First-principles data

Compound; Symmetry; Case; expt.; Method; Result
potassium ruthenium tantalum oxide (K2RuTaO6); Fm-3m; -; -; r2SCAN meta-GGA; volume 12.2 Å3/atom
CrF2; C2/c; -; -; HSE06 hybrid DFT; "lowering of the HSE06 energy gap when all spins are set parallel 0.63 eV; HSE06 band gap in the ferromagnetic state 3.75 eV"
rubidium gold antimonide (RbAu2Sb); P6222; -; -; HSE06 hybrid DFT; volume 46.2 Å3/atom
Sr2ZnWO6; C2/m; no spin; -; r2SCAN+U; calculated electronic band gap 3.51 eV
VMn2; I4/mmm; -; -; DFT (PBE); ΔEf -0.07 eV per atom
sodium bismuth palladium fluoride (NaBiPd2F8); I422; -; -; r2SCAN+rVV10; volume 13.5 Å3/atom
calcium iron oxide (CaFe2O4); Cmc21; transition: Néel; CaFe2O4 (orthorhombic, Pnma): Néel temperature 200 K; r2SCAN+U fit to orders, Monte Carlo; T_N (fit to magnetic configurations) 684 K
Eu2BS3Br; P21/m; -; -; r2SCAN+U, with Eu²⁺ and U = 5 eV; "r2SCAN+U energy of the lowest unoccupied 4f state 10.5 eV; highest filled 4f level in r2SCAN+U 0.3 eV"
BaAl2Si4; Cmc21; -; -; r2SCAN+D3; total magnetic moment per atom 0.00 Bohr magnetons per atom
RuReBr2Cl4; C2/m; -; -; r2SCAN meta-GGA; ΔEf -0.65 eV per atom
U2CSe2; Pnma; -; -; r2SCAN+rVV10; "maximum local magnetic moment 2.11 μ_B; magnetization 0.45 T; abs(P(EF)) 100 %; magnetic energy difference ΔE = E_other − EFM (lowest-energy other order) 24 meV per magnetic atom"
Na2Sn3 intermetallic; P4132; -; -; r2SCAN meta-GGA; "mass per unit volume 4.55 g cm⁻³; cohesive energy 2.48 eV per atom; N(EF) 0.33 per eV per atom"